Calculated properties

Within r²SCAN, monoclinic tantalum(V) oxide (Ta<sub>2</sub>O<sub>5</sub>) in Cm (shear strain of +1.5% between the [100] and [010] directions) is found to have a mean distance to the nearest neighbour of 1.937 Å and a shortest distance from O to its first shell of neighbours of 1.861 Å.

cubic InMo<sub>4</sub>Se<sub>8</sub> in F-43m (uniaxially strained by +3% along [110], zero transverse strain) was studied in GGA-PBEsol, where its mean distance to the nearest neighbour equals 2.503 Å, its shortest distance from In to its first shell of neighbours equals 2.557 Å and its longest distance from In to its first shell of neighbours equals 2.558 Å.

A sheet of PbSe (+1% biaxial strain in its plane) was studied in GGA-PBEsol, where its mean distance to the nearest neighbour equals 2.778 Å, its height between the outermost atoms equals 2.824 Å, its shortest distance from Pb to its first shell of neighbours equals 2.778 Å and its longest distance from Pb to its first shell of neighbours equals 3.087 Å.

Within GGA-PBE, monoclinic ordered Ga<sub>0.4</sub>Al<sub>0.6</sub> in C2/m (ε<sub>biax</sub> = -3.6% in the (001) plane, all other strains zero) is found to have a mean distance to the nearest neighbour of 2.773 Å, a shortest distance from Ga to its first shell of neighbours of 2.766 Å and a longest distance from Ga to its first shell of neighbours of 2.951 Å.

Within GGA-PBEsol, rhombohedral nickel monoxide (NiO) in R-3m (uniaxially strained by +2.4% along [0001], zero transverse strain) is found to have a mean distance to the nearest neighbour of 2.076 Å, a shortest distance from Ni to its first shell of neighbours of 2.076 Å and a longest distance from Ni to its first shell of neighbours of 2.076 Å.

trigonal ordered Si<sub>0.5</sub>Ge<sub>0.5</sub> in P3m1 (ε<sub>biax</sub> = +1.5% in the (0001) plane, all other strains zero) was studied in GGA-PBEsol, where its mean distance to the nearest neighbour equals 2.403 Å, its shortest distance from Si to its first shell of neighbours equals 2.356 Å and its longest distance from Si to its first shell of neighbours equals 2.436 Å.

Within GGA-PBEsol, CdZnSeTe in P3m1 (+2.4% uniaxial strain along [11-20], other dimensions held) is found to have a mean distance to the nearest neighbour of 2.598 Å, a shortest distance from Zn to its first shell of neighbours of 2.559 Å and a longest distance from Zn to its first shell of neighbours of 2.640 Å.

HfWO5 in Pm (+1.5% biaxial strain in the (100) plane, other dimensions held) was studied in GGA-PBE, where its mean distance to the nearest neighbour equals 1.918 Å, its shortest distance from O to its first shell of neighbours equals 1.808 Å and its longest distance from O to its first shell of neighbours equals 2.187 Å.